At the r²SCAN level, Fe5Co2Pt2Ni(110) (P4mm) (7.6 Å slab) shows a density of states within about 0.2 eV of the Fermi level of 0.624 states/eV per atom and a largest spin moment on one atom of 3.417 μB.
At the optB88-vdW level, neutral interstitial F in Ba2H3I (P-3m1) (calculated in a cell of 24 atoms) shows a computed widest gap near the Fermi level of 2.028 eV and a computed gap between filled and empty levels of 0.035 eV.
According to SevenNet-0 (machine-learned potential), Y3NiGa3Sn2 (P-62m) has a shear modulus (Hill average) of 15.23 GPa, a Young's modulus (Hill average) of 42.27 GPa, an elastic constant C11 of 68.77 GPa, an elastic constant C12 of 57.42 GPa, an elastic constant C13 of 50.54 GPa and an elastic constant C33 of 123.1 GPa.
At the HSE06+D3(BJ) level, neutral interstitial Xe in Ga2AlTe3 (C2/m) (calculated in a cell of 36 atoms) shows a computed widest gap near the Fermi level of 1.093 eV and a computed gap between filled and empty levels of 1.093 eV.
According to PBEsol, As substituting for Sn in LaScNi2Sn2 (P-3m1) (12.5% As) has a density of states within about 0.4 eV of the Fermi level of 0.577 states/eV per atom.
At the HISS level, YScRhPt (P4mm) shows a density of states within about 0.4 eV of the Fermi level of 0.408 states/eV per atom.
At the r²SCAN level, Hf4RhPd(100) (Cmmm) (4.6 Å slab) shows a surface energy of 1.92 J/m².
According to PBEsol+DMFT, HfZr2Fe9 (R-3m) has a largest lasting moment of a d shell in the paramagnet of 1.314 μB, a largest instantaneous moment of a d shell of 2.150 μB and a mass enhancement of the quasiparticles of 2.598.
According to HISS, the (11-20) surface of Pt3Cu4 (R3m) (4.0 Å film) (remark: doubtful: it includes the strain energy of another functional's geometry) has a surface energy of 1.97 J/m².
At the r²SCAN level, SrMoO4 (P21/c) shows a computed widest gap near the Fermi level of 4.647 eV and a computed gap between filled and empty levels of 4.647 eV.
According to HSE06, a neutral Zn interstitial in Cd4ZnTe5 (I-4) (30-atom cell, from the pure elements) (remark: doubtful: it includes the strain energy of another functional's geometry) has a formation energy of 2.06 eV.
At the PBEsol level, Ti4GeSi (P4/mcc) shows a formation energy of -0.69 eV per atom.
At the HSE03 level, the (110) surface of Fe4PdNi5 (Pmmm) (6.1 Å film) (remark: doubtful: it includes the strain energy of another functional's geometry) shows a surface energy of 1.80 J/m².
According to HISS+SOC, La2OSe2(100) (Cmc2_1) (8.3 Å slab) has an ionization energy of 5.20 eV.
According to GAM, NaBi2NbO6(010) (P2_1/c) (9.1 Å slab) has a computed band gap of 2.31 eV.
According to rVV10, InGa2AlSe4 (P3m1) has a computed widest gap near the Fermi level of 0.430 eV and a computed gap between filled and empty levels of 0.430 eV.